Simulation summary

Q: What does DFT-PBEsol give for InGa4P5 (space group I-4)?
A: The formation energy from the elements is -0.36 eV/atom.

Task: estimate the hybrid DFT (HSE06) result for SnHgS2 (space group P3m1).
Answer: formation energy from the elements -0.31 eV/atom

Task: estimate the hybrid DFT (HSE06) result for rhombohedral CdGaSbS (space group R3m, no. 160).
Answer: formation energy from the elements -0.49 eV/atom

Task: estimate the MACE-MPA-0+D3(BJ) (machine-learned potential) result for trigonal Hf2TiSnC4 (space group P3m1, no. 156).
Answer: formation energy from the elements -0.02 eV/atom